When the gas-phase reaction RhCl3 → RhCl2 + Cl is calculated with PBE0-D3(BJ) (remark: a ground state's spin is unsure), the Rh-Cl distance to the leaving ligand in the reactant is 2.152 Å, the total Wiberg-Mayer bond order to the leaving ligand is 0.91, the relaxed force constant of the bond that breaks is 282 N/m, the Bader charge on the leaving ligand in the reactant is -0.30 e and the electronic dissociation energy to unrelaxed fragments is 272 kJ/mol. We ran PBE0-D3(BJ) on the gas-phase reaction RhCl(PF3)2 → Rh(PF3)2 + Cl and found that its Rh-Cl distance to the leaving ligand in the reactant is 2.232 Å, its total Wiberg-Mayer bond order to the leaving ligand is 0.53, its relaxed force constant of the bond that breaks is 220 N/m, its Bader charge on the leaving ligand in the reactant is -0.53 e and its electronic dissociation energy to unrelaxed fragments is 392 kJ/mol.